DFT results

BaZn₂ (P6/mmm, hexagonal) | GGA-PBEsol | volume 26.7 Å^3/atom